Simulation summary

Q: What does LDA give for RuSi2 in Fm-3m (on the lattice of CoSi2)?
A: The density of states at the Fermi level is 0.659 states/eV per atom, the elastic constant C11 is 358.5 GPa, the elastic constant C12 is 399.0 GPa and the elastic constant C44 is -41.60 GPa.

Q: What does LDA (VWN) give for ReMoSe2S2 in No. 156?
A: The density of states at the Fermi level is 0.518 states/eV per atom.